Computed values

According to LAK on r²SCAN geometries, a Zn atom (bonded to 4 O; 3.79 Å from the defect) at an O vacancy holding one H (charge +1; as H on metal; the missing O was bonded to 1 In, 1 Ga and 2 Zn; nearest metals Zn at 1.9 Å, Zn at 2.0 Å, Ga at 2.4 Å, In at 2.4 Å and Zn at 2.9 Å) in amorphous multicomponent oxide with In, Ga and Zn cations in a mole ratio of 1:3:6 (remark: such values missed their lab check; a learned potential made the glass) has a ⁶⁷Zn quadrupolar coupling constant C_Q of 24.3 MHz. According to HSE06 on r²SCAN geometries, a Zn atom (bonded to 4 O; 2.83 Å from the defect) at interstitial H (charge +1; as a hydroxyl; nearest metals Zn at 2.4 Å, Zn at 2.4 Å, Zn at 2.5 Å, Zn at 2.8 Å and Zn at 2.8 Å) in amorphous InZnO_x (In/Zn = 1/5) (remark: such values missed their lab check; a learned potential made the glass) has a ⁶⁷Zn quadrupolar coupling constant C_Q of 25.7 MHz.